Calculated properties

When the homogeneous gas reaction in which SiCl$_{2}$(CH$_{3}$)$_{2}$ and Al(CH$_{3}$)$_{3}$ swap ligands to yield SiCl(CH$_{3}$)$_{3}$ and Al(CH$_{3}$)$_{2}$Cl is calculated with ωB97X-D3(BJ), the distance between the Si and Cl atoms of the reacting bond in the first reactant is 2.06 Å, the Mayer bond order in reactant 1 of the Si–Cl bond involved in the reaction is 1.15, the q$_{Hirshfeld}$(Si) in the first reactant is 0.38 e, the second reactant's reacting Al–C bond length is 1.96 Å, the Mayer bond order of the reacting Al-C bond in the second reactant is 1.05 and the q$_{Hirshfeld}$(Al) in reactant 2 is 0.59 e. We ran ωB97X-D3(BJ) on the gas-phase protolysis SiCl(OH)3 + H2O → Si(OH)4 + HCl and found that its distance between the Si and Cl atoms of the reacting bond in the first reactant is 2.06 Å, its Mayer bond order in reactant 1 of the Si–Cl bond involved in the reaction is 1.13, its q$_{Hirshfeld}$(Si) in the first reactant is 0.52 e, its second reactant's reacting H–O bond length is 0.96 Å and its Mayer bond order of the reacting H-O bond in the second reactant is 1.00. We ran ωB97X-D3(BJ) on the transition state of the gas-phase oxidative addition Ru(CH2CHCH2)2 + SiH2Cl2 → Ru(CH2CHCH2)2(SiH2Cl)Cl (singlet path, step 2 of 2) and found that its distance between the Si and Cl atoms whose bond is broken in the reaction is 2.54 Å, its MBO of the Si–Cl bond that breaks in the reaction is 0.40, its Ru–Si separation for the bond created by the reaction is 2.22 Å, its MBO(Ru–Si) for the bond formed during the reaction is 0.78, its Ru–Cl separation for the bond created by the reaction is 2.44 Å and its MBO(Ru–Cl) for the bond formed during the reaction is 0.60.